Computed values

| Crystal | Space group | Theory | Remark | Result |
|---|---|---|---|---|
| monoclinic Cd3Bi2S2Cl8 | C2/m | SevenNet-l3i5+D3(BJ) (machine-learned potential) | without LO-TO splitting | highest-frequency Γ mode without LO–TO splitting 336 1/cm |
| Cu5Al4 | I4/mmm | EAM (force field) | - | atomic volume 12.6 Å³/atom |